Q: What does r2SCAN give for the (130) surface plane of monoclinic CuScW2O8 (C2/c, monoclinic)?
A: The surface energy σ is 0.8 J/m2.

Q: What does r2SCAN+U give for the (11-2) surface plane of monoclinic Ca2VWO6 (P21/c, monoclinic)?
A: The surface energy σ is 1.4 J/m2.

Q: What does r2SCAN+rVV10 give for the (103) surface plane of tetragonal SrCdPF (P4/nmm, tetragonal)?
A: The surface energy σ is 0.9 J/m2.

Task: estimate the r2SCAN result for the (001) surface of CuInSi2P4 (I-4) (remark: may be polar).
Answer: surface energy σ 1.1 J/m2

Task: estimate the r2SCAN+U+rVV10 result for the (11-1) surface of CsMoReO7 (Cc) (remark: perhaps lowered by a distortion).
Answer: surface energy σ 0.5 J/m2

Task: estimate the r2SCAN+rVV10 result for the (0001) surface plane of rhombohedral SrCaN (R-3m, rhombohedral).
Answer: surface energy σ 0.5 J/m2

Task: estimate the r2SCAN result for the (100) surface plane of orthorhombic Cu24Al7Sn (Imm2, orthorhombic).
Answer: surface energy σ 1.4 J/m2

Task: estimate the r2SCAN result for the (10-17) surface plane of rhombohedral Ta6WFe6 (R-3m, rhombohedral).
Answer: surface energy σ 3.1 J/m2

Task: estimate the r2SCAN+rVV10 result for the (120) surface of Zn2InSbN4 (Pmn21).
Answer: surface energy σ 1.4 J/m2

Task: estimate the r2SCAN result for the (021) surface of Ca6Cd2As2S5 (Cmmm).
Answer: surface energy σ 0.5 J/m2

Q: What does r2SCAN give for the (010) surface of TaGa (Cmcm)?
A: The surface energy σ is 1.7 J/m2.

Task: estimate the r2SCAN result for the (10-17) surface plane of rhombohedral TaVO3 (R3c, rhombohedral).
Answer: surface energy σ 1.5 J/m2